Calculated properties

1. hydroxylated (101) face of α-cristobalite SiO$_{2}$ with 4.9 OH nm⁻² present as single silanols, band of the symmetric C-H stretch of CH3 bonded to Si (3 modes per cell) at the reacting site before the step O-SiMe3* + Si2Cl6 → O-Si(SiCl3)Cl2* + SiMe3Cl (earlier: SiMe3(NMe2) binds at O-H and loses NMe2 as HNMe2; SiCl3 = trichlorosilyl), 1.6 nm² cell: r2SCAN+rVV10 avg. bond length (stretching bonds) 1.095 Å, Cartesian IFC between the bonded atoms in the bond direction 30.0 eV/Å²